DFT results

| formula | system | theory | remark | result |
|---|---|---|---|---|
| α-cristobalite SiO2(101) with 4.9 OCH3 per nm² | surface C atom (bonded to 3 H, and to Cl of the adsorbate; 0.5 Å above the adsorbate-free surface's top heavy atom) beside reacted AlCl3 (split into AlCl2 (on O) and CH3Cl (with CH3 from the slab, with no bond to the surface)), coverage 0.61 per nm² | PBEsol ΔSCF on r2SCAN+rVV10 geometries | its lab check passed, but had no case like this; other products may be lower | BE(C 1s) relative to E$_{vac}$ of the surface prior to adsorption (single-line experimental calibration) 290.39 eV |
| Mo(110) (clean surface) | C atom (bonded to H, C and 2 Co, and to 3 Mo of the surface) of intact adsorbed dicobalt hexacarbonyl tert-butylacetylene, adsorbed at a surface density of 0.65 × 10¹⁴ per cm² | PBEsol ΔSCF on r2SCAN+rVV10 geometries | its lab check passed, but had no case like this; partly dissociated, with a bond stretched by over 18% | C 1s core-level binding energy (CLBE, Fermi-level reference, aligned to one measured peak) 284.54 eV |
| clean anatase-TiO$_{2}$(101) slab | C atom (bonded to N and 2 C; C-N 1.35 Å, C-C 1.40 to 1.41 Å) of intact adsorbed benzotriazole, adsorbed at a surface density of 0.86 × 10¹⁴ per cm² | HSE06 ΔSCF on r2SCAN+rVV10 geometries | its lab check passed, but had no case like this | BE(C 1s) relative to E$_{vac}$ of the surface prior to adsorption (single-line experimental calibration) 291.63 eV |
| amorphous Al$_{2}$O$_{3}$ with a surface OH density of 7.2 nm⁻² | C atom (bonded to N and 3 C; C-N 1.46 Å, C-C 1.53 to 1.54 Å) of intact adsorbed Mo(NtBu)2(NMe2)2, adsorbed at a surface density of 0.45 × 10¹⁴ per cm² | r2SCAN ΔSCF on r2SCAN+rVV10 geometries | its lab check passed, but had no case like this; one small patch, and a learned potential made the glass; the surface is metastable, as it has a lower form; at best metastable, as a reacted form is lower; a bond of the surface opens | BE(C 1s) relative to E$_{vac}$ of the surface prior to adsorption (single-line experimental calibration) 291.33 eV |
| amorphous InGaZnO$_{4}$ with a surface OH density of 6.9 nm⁻² | C atom (in C6H16HfN2; bonded to 2 H, N and C; one of 2 alike) of the adsorbed product of the step O-H* + O-Hf(NEtMe)3* → (O)2Hf(NEtMe)2* + HNEtMe (earlier: Hf(NEtMe)4 binds at O-H and loses NEtMe as HNEtMe), adsorbed at a surface density of 0.86 × 10¹⁴ per cm² | HSE06 ΔSCF on r2SCAN+rVV10 geometries | its lab check passed, but had no case like this; one small patch, and a learned potential made the glass; the surface is metastable, as it has a lower form; the product may have lower forms | BE(C 1s) relative to E$_{vac}$ of the surface prior to adsorption (single-line experimental calibration) 290.70 eV |
| a-Si$_{3}$N$_{4}$ with 4.3 NH$_{2}$ sites and 4.3 NH sites per nm² of surface | C atom (in C11H20O2; bonded to 4 C; C-C 1.53 to 1.57 Å) of reacted 2,2,6,6-tetramethyl-3,5-heptanedione (enol) (inserted into a surface Si-N bond), adsorbed at a surface density of 0.43 × 10¹⁴ per cm² | r2SCAN ΔSCF on r2SCAN+rVV10 geometries | its lab check passed, but had no case like this; one small patch, and a learned potential made the glass; the surface is metastable, as it has a lower form; other products may be lower | BE(C 1s) relative to E$_{vac}$ of the surface prior to adsorption (single-line experimental calibration) 289.02 eV |
| amorphous HfO$_{2}$ with a surface OH density of 6.7 nm⁻² | C atom (in a molecule with no bond to the surface; bonded to 2 H and 2 C; one of 2 alike) of intact adsorbed 3-hexyne, adsorbed at a surface density of 0.84 × 10¹⁴ per cm² | HSE06 ΔSCF on r2SCAN+rVV10 geometries | its lab check passed, but had no case like this; one small patch, and a learned potential made the glass | BE(C 1s) relative to E$_{vac}$ of the surface prior to adsorption (single-line experimental calibration) 290.19 eV |
| Si(100)-(2×1), with one Cl on each dimer atom | C atom (in C2H2; bonded to H and C, and to Si of the surface) of reacted C2H2 (turned into C2H2Cl (with Cl from the slab, on Si)), coverage 0.85 per nm² | r2SCAN ΔSCF on r2SCAN+rVV10 geometries | other products may be lower | BE(C 1s) relative to E$_{vac}$ of the surface prior to adsorption (single-line experimental calibration) 289.15 eV |
| clean (100) facet of the cubic polymorph of TaN (distorted structure) | C atom (bonded to 3 H and C) of intact adsorbed EtCOOH, adsorbed at a surface density of 0.65 × 10¹⁴ per cm² | RPBE ΔSCF on r2SCAN+rVV10 geometries | its lab check passed, but had no case like this; the thin slab distorts; the surface is metastable, as it has a lower form; the slab is probably too thin, so it may be 0.4 eV off; at best metastable, as a reacted form is lower | C 1s core-level binding energy (CLBE, Fermi-level reference, aligned to one measured peak) 285.82 eV |